Simulation summary

r²SCAN gives a Si-on-N substitution (site 2 of 5) in Sc7InN8 (Pmmm) (1 in 16) a lattice constant a of 3.225 Å, a lattice constant b of 4.588 Å, a lattice constant c of 13.03 Å, a mean distance from the doped site to its 6 nearest neighbours of 2.486 Å and a change in volume per atom of 4.439 %.
vdW-DF3-opt2 predicts that Hg5S2Se2Te (100) (I-4m2) (8.7 Å film) has an ionization potential of 5.33 eV.
LDA predicts that a neutral Pt vacancy in Y2PtNiC (P4/mmm) (30-atom cell, from the pure elements) (remark: doubtful: it includes the strain energy of another functional's geometry) has a formation energy of 2.09 eV.
r²SCAN gives Mo substituting for Pt in PtS (P42/mmc) (25% Mo) (remark: doubtful: the cells may differ in a second way, such as a distortion that only some of them made, so their differences needn't come from the stated change) a mean distance from the doped site to its 4 nearest neighbours of 2.381 Å and a change in volume per atom of -0.316 %.
GGA-PBEsol predicts that a neutral Na-on-Tl antisite (next to 4 K, 2 Na and 6 Tl) in K8Na3Tl13 (R-3m) (24-atom cell, from the pure elements) has a formation energy of 0.50 eV.
rVV10 predicts that Cu2As2ClF9 (P1) (far pair) (remark: not the ground state) has a net spin moment of the cell of 4 μB, a largest spin moment on one atom of 0.725 μB and an interaction energy of the pair (negative for attraction) of -0.098 eV.
GGA-PBEsol predicts that a neutral La vacancy in LaPdGaN (P4/nmm) (32-atom cell) has a density of states within about 0.4 eV of the Fermi level of 0.323 states/eV per atom.
HSE gives the (110) surface of Sc3CuO (Cmcm) (6.3 Å film) a density of states within about 0.2 eV of the Fermi level of 0.550 states/eV per atom.
GGA-PBEsol predicts that HgZn2Se2Te (11-20) (P3m1) (6.3 Å film) has an electron affinity of 4.11 eV.
BEEF-vdW gives Sr3Ca4Zn (P4/mmm) a density of states within about 0.2 eV of the Fermi level of 1.247 states/eV per atom.
HSE gives SrTeF6 (C2/m) a theoretical band gap of 5.68 eV.
PET-MAD-S 1.6 (machine-learned potential) predicts that a neutral Nb vacancy in Ba2TiNbO6 (Fm-3m) (40-atom cell, from the pure elements) has a formation energy of 5.49 eV.
HISS predicts that KAsF6 (001) (C2/m) (12.6 Å film) has a theoretical smallest direct gap of 9.586 eV.
r2SCAN+SOC predicts that SrCaAuAl (Amm2) has a density of states within about 0.2 eV of the Fermi level of 0.766 states/eV per atom and a mean Fermi velocity of 4.170 10⁵ m/s.
GGA-PBEsol predicts that MgY2MnB (P4/mmm) (remark: doubtful: the average over energy may be far from the value at the Fermi level itself, and can even change the other way) has a density of states within about 0.4 eV of the Fermi level of 0.767 states/eV per atom.
r2SCAN+SOC predicts that Sc4STe5 (100) (C2/m) (8.4 Å film) has a density of states within about 0.2 eV of the Fermi level of 0.178 states/eV per atom.
HSE12 gives Ti8Co5Ir3 (I4/mmm) a magnetic moment of 0.47 μB/atom.
LAK predicts that a neutral Sc vacancy in YSc2AlN4 (C2/m) (32-atom cell) (remark: doubtful: the moment doesn't fit the electron count, so bands are partly filled on this k-mesh) has a net spin moment of the cell of 2.081 μB and a largest spin moment on one atom of 0.487 μB.
HSE gives Sc3ZnAl2 (110) (P4/mmm) (9.3 Å film) a density of states within about 0.2 eV of the Fermi level of 0.468 states/eV per atom.
GGA-PBEsol gives Hf4AlC3 (P63/mmc) a density of states within about 0.4 eV of the Fermi level of 0.220 states/eV per atom.
PET-MAD-S 1.6 (machine-learned potential) gives neutral Te on the S site (site 1 of 3) in Cd4Hg2S5Te (C222) (24-atom cell, from the pure elements) a formation energy of 0.54 eV.
SOGGA gives a Sc-on-Cd substitution in chalcopyrite CdSnP2 (I-42d) (1 in 8) (remark: doubtful) a net spin moment of the cell of 0.377 μB and a largest spin moment on one atom of 0.115 μB.
GGA-PBEsol gives a K-on-Eu substitution in EuAg5 (P6/mmm) (1 in 6) a lattice constant a of 5.567 Å, a lattice constant c of 4.576 Å, a mean distance from the doped site to its 18 nearest neighbours of 3.500 Å and a change in volume per atom of 0.546 %.
r2SCAN+rVV10 gives a Co-on-Te substitution in gamma-TeO2 (1 in 8) a net spin moment of the cell of 5 μB and a largest spin moment on one atom of 3.091 μB.
PET-OMAD-S (machine-learned potential) predicts that a neutral Ga vacancy in MgHfRhGa (F-43m) (32-atom cell, from the pure elements) has a formation energy of 1.18 eV.
r²SCAN predicts that a Mg-on-Ni substitution in FeNi2O4 (Fd-3m) (25% Mg) has a mean distance from the doped site to its 6 nearest neighbours of 2.038 Å.
GGA-PBEsol predicts that a neutral Ge vacancy (site 8 of 10) in Sn5Ge10Si (P3m1) (48-atom cell) (remark: doubtful: the moment doesn't fit the electron count, so bands are partly filled on this k-mesh) has a net spin moment of the cell of 0.639 μB and a largest spin moment on one atom of 0.039 μB.
r²SCAN gives a neutral O vacancy (next to 1 V) in VNbW2O10 (P4mm) (28-atom cell) a net spin moment of the cell of 2.034 μB and a largest spin moment on one atom of 1.501 μB.
PET-OMAD-S (machine-learned potential) gives Ag4Al3 (R3m) a formation energy of -0.05 eV/atom.
GGA-PBEsol gives Tl2Se3 (010) (C2/c) (6.3 Å film) an ionization potential of 4.49 eV.
PBEsol+U predicts that CaHfV2O8 (I-4m2) has an electron effective mass of 0.98 m_e.
r²SCAN predicts that Hf2ZrN2 (R3m) has a density of states within about 0.4 eV of the Fermi level of 0.569 states/eV per atom.